Computed values

With DFT-PBEsol, we obtain for MnAuRhTa in I-4m2, no. 119 a net magnetic moment μ of 0.00 μ_B/atom. With MACE-MPA-0+D3(BJ) (machine-learned potential), we obtain for AlIn4P5 in I-4m2, no. 119 a min. optical phonon freq. at Γ (imag. as negative) of 56.49 cm-1.